Computed values

Crystal	Symmetry	System	measured	Theory	Calculated band gap [eV]
1T-PtS₂	P3̄m1	-	band gap 0.95 eV (layer-type structure)	GFN1-xTB (tight binding)	0.0
BaPdSiGe2	Fmm2	-	-	r²SCAN	0.0
tetragonal Zr₄NbN₄(100) slab	I4/m	14.1 Å thick	-	HSE	0.0
TiNiSi-type YPdAl(001) slab	-	15.3 Å thick	-	HSE03	0.0